Calculated properties

- the aqueous cleavage of the Ga-N bond of Ga(OH)2(H2O)-NHGa(OH)2(H2O) (a cluster model of GaN) by H2PO4⁻, 3 further explicit waters, etchant at 1 mol/L, a path on which the metal first binds the new group: ωB97M-V/C-PCM//B3LYP-D4 (remark: this method missed its lab check; includes the metal's uptake of water; the metal may hold too few waters; forms with a further bridge, which can be much lower, were left out) Gibbs energy change ΔG for forming the prereaction complex from the separated reactants at 25 °C -20.0 kJ mol⁻¹, free energy of the Ga–O bond-forming transition state TS1 relative to the isolated reactants at 25 °C 5.5 kJ mol⁻¹, ΔG of the intermediate vs. separated reactants (bond intact, new ligand other than H2O on the metal, 25 °C) -39.8 kJ mol⁻¹, G_rel(TS2) at 25 °C (Ga–N bond rupture, isolated reactants = 0) 2.7 kJ mol⁻¹, Gibbs free energy of the product complex relative to the separated reactants at 25 °C -42.4 kJ mol⁻¹